DFT results

formula; system; method; remark; Fermi level above the monoclinic HfO2 VBM at which charge states +2 and +1 have equal formation energy [eV]; Fermi level above the monoclinic HfO2 VBM at which charge states +1 and -1 have equal formation energy [eV]
O vacancy with added N near the interface of monoclinic HfO2(001) on amorphous SiO2; d = 0.2 Å from interface 1 into m-HfO2; r²SCAN; "one site in one model; includes a wider rearrangement of the stack; the same calculation in HSE06 missed its lab check"; 1.32; 1.73